1. AgPd₃Sn₄Sr₂ [P-4m2]: r2SCAN meta-GGA interband ε2 (0.5 eV) 72, interband ε2 (0.75 eV) 35, interband ε2 (1 eV) 27, interband ε2 (1.25 eV) 23, interband ε2 (1.5 eV) 18, interband ε2 (2 eV) 8.3
2. Mn5Pd4Au [P4/mmm]: r2SCAN meta-GGA states at the Fermi level 0.19 per eV per atom
3. Ca₃Ni₂O₁₂V₃ [I-42d]: r2SCAN+U electrons per atom (filled shells, Ni 3d) 8.2, band centre from the valence band top (filled shells, Ni 3d) -4.41 eV, electrons per atom (filled shells, V 3d) 3.0, band centre from the valence band top (filled shells, V 3d) -5.47 eV, electrons per atom (filled shells, O 2p) 5.0, band centre from the valence band top (filled shells, O 2p) -4.80 eV
4. Gd2InSbO7 [Imma]: r2SCAN meta-GGA effective density of valence states at 300 K 4.9e+19 per cm³, distance to the next valence band of its spin 0.40 eV, distance to the valence top of the other spin 0.00 eV
5. FHOV [P2₁2₁2₁]: r2SCAN+U field gradient Vzz (F) -4.37 ×10²¹ V/m², field gradient's asymmetry (F) 0.84
6. Hf2CAs [P63/mmc]: r2SCAN meta-GGA plasma frequency 4.50 eV, rms Fermi velocity 5.13 ×10⁵ m/s, resistivity times mean free path 13.1 ×10⁻¹⁶ Ω m², lowest plasma frequency 2.51 eV, highest plasma frequency 5.22 eV, resistivity times mean free path along best axis 9.81 ×10⁻¹⁶ Ω m²
7. IrO₄Y [P2₁/c]: r2SCAN meta-GGA electrons per atom (filled shells, Y 4d) 1.1, band centre from the valence band top (filled shells, Y 4d) -3.90 eV, electrons per atom (filled shells, Ir 5d) 6.4, band centre from the valence band top (filled shells, Ir 5d) -4.25 eV, electrons per atom (filled shells, O 2p) 4.9, band centre from the valence band top (filled shells, O 2p) -3.75 eV
8. Li₄MgO₆Se [C2]: r2SCAN meta-GGA hole mass (at 2° from [101]) 1.5 m_e, hole mass (along b) 1.9 m_e, hole mass (at 2° from [10−1]) 8.2 m_e
9. Ga₂NTi₆ [P4/mmm]: r2SCAN meta-GGA shear modulus 62.1 GPa, Young's modulus 163 GPa, Poisson ratio 0.31, density 5.48 g/cm³, hydrostatic bulk modulus 141 GPa, universal anisotropy index 0.55
10. Ce₂N₅PSr [I4/mcm]: r2SCAN shifted to the HSE06 gap theoretical onset above band gap 0.36 eV, onset of direct absorption at 10 per μm 1.97 eV, direct absorption at 589 nm 15 per μm, efficiency of an ideal solar cell 0.5 μm thick by direct absorption 20.5 %
11. MgO₁₆Ti₃V₅ [P1]: r2SCAN+U energy above hull 106 meV/atom, density 4.17 g/cm³
12. CHf₃Si [Cmcm]: r2SCAN meta-GGA interband ε2 (0.5 eV) 41, interband ε2 (0.75 eV) 21, interband ε2 (1 eV) 15, interband ε2 (1.25 eV) 16, interband ε2 (1.5 eV) 17, interband ε2 (2 eV) 14
13. AsMg₂N₃ [Cmc2₁]: r2SCAN meta-GGA elastic constant (C11) 266 GPa, elastic constant (C12) 101 GPa, elastic constant (C13) 95.0 GPa, elastic constant (C22) 249 GPa, elastic constant (C23) 95.2 GPa, elastic constant (C33) 190 GPa
14. Mo₄Na₆O₁₈U [P-1]: r2SCAN meta-GGA electron density of states mass 28 m_e, effective density of conduction states at 300 K 3.8e+21 per cm³, distance to the next conduction band 0.00 eV, hole mass 29 m_e, hole density of states mass 14 m_e, effective density of valence states at 300 K 1.4e+21 per cm³
15. Cl₂K₅O₄Ta [Amm2]: r2SCAN meta-GGA hole mass (along c) 1.9 m_e, hole mass (along a) 12 m_e
16. CsGa₂H₈Na [R-3]: r2SCAN meta-GGA nearest neighbours (Ga–H) 1.58 Å, nearest neighbours (Na–H) 2.32 Å, nearest neighbours (Cs–H) 3.13 Å